As2PbSn [R3m, No. 160] | HSE06@PBE (remark: doubtful: the step to a band edge, which was taken from another method's bands, may not hold here) | calculated lowest direct bandgap: 0.805 eV
GeSi [Pmma, No. 51] | HSE06@PBE | calculated lowest direct bandgap: 1.140 eV
lithium hexafluoroarsenate(V) (LiAsF6) [R-3, No. 148] | GGA-PBE | calculated lowest direct bandgap: 5.190 eV
CsCl-type thallous bromide [Pm-3m, No. 221] | HSE | calculated lowest direct bandgap: 2.721 eV; vs experiment: smallest direct gap = 3.02 eV